Simulation summary

With r²SCAN, we obtain for Mg2(SO3)(SO4) [P-1, no. 2] a VB1–VB2 splitting of 0.01 eV.

With r²SCAN, we obtain for NiPdSe [Pnma, no. 62] a reflectance at a wavelength of 450 nm of 45 %, a reflectance at a wavelength of 550 nm of 52 %, a reflectance at a wavelength of 633 nm of 57 % and a reflectance at a wavelength of 650 nm of 58 %.

With r2SCAN+rVV10 shifted to the HSE06 gap, we obtain for SrCaCdBi2 [Cmc21, no. 36] a zero-frequency electronic refractive index of 3.67, a high-frequency dielectric constant of 13.5, an index of refraction n for 589 nm light of 4.61, a long-wavelength birefringence of 0.544, a birefringence (λ = 589 nm) of 0.083 and a direct absorption edge (α = 1 μm⁻¹) of 0.66 eV.

With r²SCAN, we obtain for Y6Rh2C [P21/c, no. 14] an elastic tensor component C46 of 0.1 GPa.